Simulation summary

At the DFT (r2SCAN) level, Cu2Al2SeTe3 (space group C2) shows a calculated band-gap energy of 1.43 eV. According to DFT-PBEsol, Pb4Zn4Se2Te3S3 (space group Pm) (constrained to the Pb4Sn4Se2Te3S3 lattice) (remark: doubtful: a control may not isolate what it is meant to, or may not be quite as described) has a calculated band-gap energy of 0.60 eV. According to sX-LDA, MnFe2MgN (space group P4/mmm) (+1% biaxial strain in the (001) plane) has a calculated band-gap energy of 0.00 eV. According to hybrid DFT (HSE06), K4NiPdSe4 (space group C2/m) (constrained to the K4NiPdTe4 lattice) has a calculated band-gap energy of 1.31 eV. According to hybrid DFT (HSE06), LaIrNbO6 (space group P-31c) has a calculated band-gap energy of 1.42 eV. At the SG4 level, C3H9IPb (space group P21/m) shows a calculated band-gap energy of 2.93 eV. At the hybrid DFT (HSE06) level, Ti2Nb2WRu3 (space group P4mm) (P4mm order with 33% unlike pairs) shows a calculated band-gap energy of 0.00 eV. At the PBEsol+SOC level, V2GaC (space group R-3m) shows a calculated band-gap energy of 0.00 eV. At the PBEsol+D3(BJ) level, chalcopyrite CdGeP2 (space group I-42d) shows a calculated band-gap energy of 0.74 eV. Experiment gives CdGeP2 (I-42d) a band gap of 1.72 eV (chalcopyrite). According to AM05, Rh2Cu3 (space group R-3m) has a calculated band-gap energy of 0.00 eV. At the HSE06+D3 level, C3H9ClSi (space group P21/m) shows a calculated band-gap energy of 7.24 eV. According to OFR2, Li2MoF6 (space group P312) ((0001) plane strained biaxially by -1.5%) has a calculated band-gap energy of 0.23 eV.